[GFN1-xTB (tight binding)] trigonal NbWSe2S2 [P3m1, No. 156], neutral vacant Nb site (Va_Nb), supercell size: 24 atoms: near-Fermi-level density of states (DOS, window half-width ≈ 0.4 eV) = 0.448 states/eV per atom
[WC] cubic Pt3Hg (1 1 1) [Pm-3m, No. 221], 6.9 Å slab: near-Fermi-level density of states (DOS, window half-width ≈ 0.2 eV) = 1.107 states/eV per atom